Simulation summary

AlIn2N3 in Cmc2_1, orthorhombic; DFT-r2SCAN; density ρ: 6.08 g/cm^3; energy relative to competing phases: 12 meV/atom; cohesion energy: 4.39 eV/atom
Hf9W4Se in P63/mmc; DFT-r2SCAN; density ρ: 14.13 g/cm^3; energy relative to competing phases: 6 meV/atom; cohesion energy: 6.81 eV/atom; DOS at EF: 0.73 per eV per atom
K2SnS3 in P-1; DFT-r2SCAN; density ρ: 2.68 g/cm^3; energy relative to competing phases: -10 meV/atom; cohesion energy: 3.40 eV/atom
Mn5Na4O12 in C2, monoclinic; DFT-r2SCAN; density ρ: 4.01 g/cm^3; energy relative to competing phases: 13 meV/atom; cohesion energy: 4.64 eV/atom
HgAg2SiSe4 in I-42m, tetragonal; DFT-r2SCAN; density ρ: 6.10 g/cm^3; energy relative to competing phases: 16 meV/atom; cohesion energy: 2.94 eV/atom
ZnHf3O in Cmcm, orthorhombic; DFT-r2SCAN; density ρ: 12.67 g/cm^3; energy relative to competing phases: 40 meV/atom; cohesion energy: 5.91 eV/atom; DOS at EF: 0.51 per eV per atom
ZrCaGeO5 in P-1, triclinic; DFT-r2SCAN; density ρ: 4.43 g/cm^3; energy relative to competing phases: 10 meV/atom; cohesion energy: 6.21 eV/atom
AgLiO in I4/mmm, tetragonal; DFT-r2SCAN; density ρ: 5.49 g/cm^3; energy relative to competing phases: -6 meV/atom; cohesion energy: 3.55 eV/atom